Calculated properties

Within DFT-PBEsol, Al4 Mn1 Pt2 (#166) is found to have a density of states N(E) averaged over approximately E_F ± 0.2 eV of 0.677 states/eV per atom, a near-E_F spin polarization of -75.43 % and a highest spin magnetic moment among all atomic sites of 1.967 μ_B.
the (10-10) Mg6 Sr2 Zn3 surface (#189) (14.7-Å-thick slab) was studied in DFT-HSE06 (remark: doubtful), where its density of states N(E) averaged over approximately E_F ± 0.2 eV equals 0.526 states/eV per atom.
A sheet of HfNb2Te6 (C2/m) (1 layer) was studied in r²SCAN+rVV10, where its electron work function equals 4.9 eV.
Mg3Te2Se (Immm) was studied in DFT-r2SCAN, where its transverse wave speed c_T in a polycrystalline solid equals 2.814 km s⁻¹ and its Debye temperature from elastic constants equals 319.9 K.
Within BEEF-vdW, the (001) Au3 Cu1 In1 surface (#14) (16.6-Å-thick slab) (remark: doubtful: it includes the strain energy of another functional's geometry) is found to have an E_surf of 0.8 J m-2.
Within DFT-PBEsol, the (010) Cs1 F1 H2 Na2 surface (#71) (9.2-Å-thick slab) is found to have a valence band maximum below the vacuum level of 3.9 eV.
InAl2NP2 (I-4m2) was studied in DFT-HSE06, where its formation enthalpy equals -0.5 eV per atom.
Al2 Cu4 In1 Sc1 Se8 (#38) was studied in PET-MAD-S 1.6 (machine-learned potential), where its transverse wave speed c_T in a polycrystalline solid equals 2.006 km s⁻¹ and its Debye temperature from elastic constants equals 236.7 K.